Compound & Symmetry & Case & Theory & Result \\
\hline
RhCo$_{4}$Ir$_{3}$ & P4mm, tetragonal & under 3 GPa & r²SCAN & density of states within about 0.2 eV of the Fermi energy 1.042 states/eV per atom; spin polarization near the Fermi level -34.39 %; highest spin magnetic moment among all atomic sites 2.019 μ_B \\
Al$_{2}$Mg$_{6}$Sr & P4/mmm, tetragonal & ε$_{biax}$ = +0.75% in the (001) plane & LDA & density of states within about 0.2 eV of the Fermi energy 0.400 states/eV per atom \\